First-principles data

B1 TaC, neutral Ta-site vacancy (VTa), supercell size: 32 atoms, chemical potential limit: Ta-rich / PBE (remark: doubtful: it includes the strain energy of another functional's geometry) / defect formation energy: 3.87 eV
tetragonal PbS2 (I4/mcm, no. 140), neutral Pb-site vacancy (VPb), supercell size: 24 atoms, chemical potential limit: S-rich / PBEsol / defect formation energy: 0.65 eV
hexagonal SrGa2 (P6/mmm, no. 191), neutral O in an interstitial position (O_i), supercell size: 24 atoms, chemical potential limit: Sr-rich / PBE (remark: doubtful: it includes the strain energy of another functional's geometry) / defect formation energy: -3.18 eV
trigonal SnSi2Ge3 (P3m1, no. 156), neutral Sn antisite on the Ge site (SnGe) (site 2 of 6), supercell size: 48 atoms, reference: pure elements / PBEsol / defect formation energy: 0.20 eV